Computed values

formula; system; theory; remark; result
hydroxylated (101) face of α-cristobalite SiO2 with 4.9 OH nm⁻² present as single silanols; "band of the Si-O stretch of OH bonded to Si (mixed with the motion of the slab's own bonds; bend of OH bonded to Si; the higher in wavenumber of 2 such; 6 modes per cell) at the reacting site after the step O-SiMe3* + BCl3 → O-BCl2* + SiMe3Cl (earlier: SiMe3(NMe2) binds at O-H and loses NMe2 as HNMe2), 1.6 nm² cell"; GGA-PBEsol; "such values missed their lab check in r2SCAN+rVV10; the product may have lower forms"; intensity-weighted band centre (harmonic) 955 1/cm
β-Si3N4(0001) with 6.0 NH2 and 6.0 NH per nm²; "band of the N-H stretch of weakly hydrogen-bonded NH2 bonded to Hf and Si (the lower in wavenumber of 2 such; one mode per cell) at the reacting site after the step N-H* + HfBr4 → N-HfBr3* + HBr, 1.5 nm² cell"; rev-vdW-DF2; "such values missed their lab check in r2SCAN+rVV10; the product may have lower forms"; wave number (harmonic) 3200 1/cm